First-principles data

When the 14 Ga atoms in amorphous In-Ga-Zn oxide (In:Ga:Zn = 3:1:1) (defect-free, quenched sample 6) is calculated with r2SCAN meta-GGA (remark: not checked against measurements; a learned potential made the glass), the standard deviation over atoms of the initial-state Ga 1s shift is 0.19 eV, the lowest initial-state Ga 1s binding-energy shift (relative to their mean) is -0.26 eV and the highest initial-state Ga 1s binding-energy shift (relative to their mean) is 0.36 eV.